Calculated properties

Crystal; Method; Minimum adsorbate–surface N–Al distance [Å]; d_max(Al-N) within the adsorbate [Å]; d_max(C-N) within the adsorbate [Å]; Al–I bond distance in the adsorbate [Å]
Al(N(CH3)2)3I adsorbed on Al-terminated D023-ZrAl3(110); rev-vdW-DF2; 2.04; 1.95; 1.49; 2.61